{"compound": "Ti3Ga2N", "space_group": "P4132", "system": "neutral Ga vacancy, 24-atom cell, from the pure elements", "method": "r2SCAN", "E_form [eV]": 2.49}
{"compound": "CaIn₂Ir₄Ge₄", "space_group": "I4̄2m", "method": "PBEsol", "remark": "doubtful: the gap is so narrow that the bands may be crossed or inverted", "theoretical minimum vertical band gap [eV]": 0.604}
{"compound": "CsBiSTe", "space_group": "R3m", "system": "(11-20) surface, 10.9 Å film", "method": "sX-LDA", "theoretical minimum vertical band gap [eV]": 1.583}
{"compound": "FrRb₂TaTe₄ (001) surface", "space_group": "I4̄2m", "system": "9.2 Å film", "method": "PBEsol", "IP [eV]": 4.78}